We ran the Bethe-Salpeter equation for an X-ray absorption spectrum (on r2SCAN's bands) on CaMgF4 (C2/c, #15) (element: F, site: F2) and found that its F K-edge XANES first-peak cross section (BSE) is 1.35 Mb. We ran the Bethe-Salpeter equation for an X-ray absorption spectrum (on r2SCAN's bands) on Na3RhF6 (Fm-3m, #225) and found that its F K-edge XANES first-peak cross section (BSE) is 1.45 Mb.